Compound; Symmetry; System; Theory; Result
La4YZr3Bi2Sb2; C2, #5; -; r2SCAN+D3(BJ)-ATM; electronic DOS in a window of about ±0.4 eV centered on the Fermi energy 1.209 states/eV per atom
HgPbZn2S3Se; Cm, #8; on the lattice of CdHgZn2S3Se; r2SCAN+rVV10; theoretical min. direct gap 1.665 eV
TaNbPd4; Cmmm; -; r2SCAN+SOC; electronic DOS in a window of about ±0.2 eV centered on the Fermi energy 0.520 states/eV per atom
Rb2SiSb2; Ibam; -0.5% biaxial strain in the (010) plane; DFT (PBEsol); "strain energy per atom 0.271 meV/atom; direction-averaged in-plane stress σ_ip (positive for tension) -0.230 GPa"